Simulation summary

crystal & symmetry & functional & remark & net magnetic moment [μB per atom] \\
\hline
Ba3Zr2O7 & I4/mmm & B3LYP & - & 0.00 \\
NaVO$_2$(SeO$_4$)·H$_2$O & P2$_1$/c, #14 & HSE06 & - & 0.00 \\
Y2ScN3 & P-3m1 & HSE06 & - & 0.00 \\
Li$_3$Ag$_2$ & Cmcm, #63 & r²SCAN+rVV10 & - & 0.00 \\
SiSe$_2$ & P-3m1, #164 & HSE06+D3 & - & 0.00 \\
imiterite (Ag2HgS2) & P21/c & r²SCAN+rVV10 & - & 0.00 \\
BaMnPF & P4/nmm & HSE06 & - & 0.00 \\
Y$_4$BiTe$_3$ & I4/mmm, #139 & r²SCAN+D4 & - & 0.00 \\
SrMg3GeN4 & I41/a & HSE06 & - & 0.00 \\
o-MAX TiMo$_2$AlC$_2$ & - & r²SCAN & - & 0.00 \\
YTeSe & C2/m, #12 & r²SCAN+rVV10 & - & 0.00 \\
Ti$_2$Co$_6$C & Fm-3m, #225 & r²SCAN & - & 0.22 \\
CoRu$_4$Si & P4/mmm, #123 & r²SCAN & - & 0.00 \\
sillenite Bi$_{25}$FeO$_{40}$ & P23, #195 & r²SCAN+U & the magnetic order is undecided & 0.08 \\
Be$_2$GeSiN$_4$ & I-4, #82 & r²SCAN+rVV10 & - & 0.00 \\
TaVW & Imma, #74 & r²SCAN & - & 0.00 \\
ScTi$_4$N$_6$ & Cmcm, #63 & r²SCAN & - & 0.00 \\
BaMg$_2$S$_3$ & Immm, #71 & r²SCAN+rVV10 & - & 0.00 \\
La$_5$Os$_2$O$_{12}$ & C2/m, #12 & r²SCAN & - & 0.00 \\
Ca5(PO4)3 & P63/m & r²SCAN & - & 0.00 \\
Er$_2$O$_2$(CN$_2$) & P-3m1, #164 & optB86b-vdW & 4f moments left out & 0.00 \\
CaY$_2$Ge$_4$O$_{12}$ & Cmme, #67 & r²SCAN+rVV10 & - & 0.00 \\
MnCo$_7$ & Fm-3m, #225 & r²SCAN & - & 1.98 \\
Li$_5$CuAl$_2$ & Pbam, #55 & r²SCAN & - & 0.00 \\